Computed values

We ran HSE06 on K3MnIn3Br8 (R-3m, rhombohedral) and found that its magnitude of the largest Mn magnetic moment within atomic spheres is 4.60 μ_B.
We ran HSE06 on Sr3FeO4F (I4/mcm, tetragonal) and found that its magnitude of the largest Fe magnetic moment within atomic spheres is 3.74 μ_B and its magnitude of the largest O magnetic moment within atomic spheres is 0.18 μ_B.
When BiCoF6 (P-1) is calculated with HSE06, the magnitude of the largest Co magnetic moment within atomic spheres is 3.22 μ_B.
When Ag2CdGaF8 (P2/m, monoclinic) is calculated with HSE06, the magnitude of the largest Ag magnetic moment within atomic spheres is 0.34 μ_B and the magnitude of the largest F magnetic moment within atomic spheres is 0.11 μ_B.